C₁₉H₁₉NO (Cc); r²SCAN+rVV10; per-atom electron population of the occupied C(2p) states 2.9; DOS-weighted average of E − E_VBM over occupied C 2p states -4.64 eV; per-atom electron population of the occupied H(1s) states 0.7; DOS-weighted average of E − E_VBM over occupied H 1s states -5.33 eV; per-atom electron population of the occupied O(2p) states 4.4; DOS-weighted average of E − E_VBM over occupied O 2p states -4.56 eV
Ga3AlO6 (P-1); DFT-r2SCAN; per-atom electron population of the occupied Ga(4s) states 0.5; DOS-weighted average of E − E_VBM over occupied Ga 4s states -5.77 eV; per-atom electron population of the occupied Ga(4p) states 0.7; DOS-weighted average of E − E_VBM over occupied Ga 4p states -3.56 eV; per-atom electron population of the occupied Al(3p) states 0.6; DOS-weighted average of E − E_VBM over occupied Al 3p states -3.62 eV
La₆AuSe₅ (C2/m); r²SCAN+rVV10; per-atom electron population of the occupied Se(4p) states 4.4; selenium 4p band centre (filled states only, Fermi level at zero) -4.26 eV
Hf₃Rh₂IrGa₃ (P6̄2m); DFT-r2SCAN; per-atom electron population of the occupied Ga(4s) states 1.1; gallium 4s band centre (filled states only, Fermi level at zero) -7.12 eV; per-atom electron population of the occupied Ga(4p) states 2.4; gallium 4p band centre (filled states only, Fermi level at zero) -3.21 eV
LaRuGeF (P4/nmm); DFT-r2SCAN; per-atom electron population of the occupied La(5d) states 1.5; lanthanum 5d band centre (filled states only, Fermi level at zero) -3.89 eV; per-atom electron population of the occupied La(4f) states 0.2; lanthanum 4f band centre (filled states only, Fermi level at zero) -2.53 eV; per-atom electron population of the occupied Ru(4d) states 7.5; ruthenium 4d band centre (filled states only, Fermi level at zero) -2.20 eV
Ba4Au2N (P21/m); DFT-r2SCAN; per-atom electron population of the occupied Ba(5p) states 6.0; barium 5p band centre (filled states only, Fermi level at zero) -13.91 eV; per-atom electron population of the occupied Au(5d) states 9.9; gold 5d band centre (filled states only, Fermi level at zero) -4.41 eV; per-atom electron population of the occupied N(2p) states 4.6; nitrogen 2p band centre (filled states only, Fermi level at zero) -1.85 eV
RhPtAgSn (F-43m); DFT-r2SCAN; per-atom electron population of the occupied Sn(5s) states 1.4; tin 5s band centre (filled states only, Fermi level at zero) -8.67 eV; per-atom electron population of the occupied Sn(5p) states 2.7; tin 5p band centre (filled states only, Fermi level at zero) -4.51 eV
CuAu-ordered copper indium diselenide; r²SCAN+rVV10; per-atom electron population of the occupied Cu(3d) states 9.8; copper 3d band centre (filled states only, Fermi level at zero) -1.86 eV; per-atom electron population of the occupied In(5s) states 1.1; indium 5s band centre (filled states only, Fermi level at zero) -6.69 eV; per-atom electron population of the occupied In(5p) states 1.6; per-atom electron population of the occupied Se(4p) states 4.7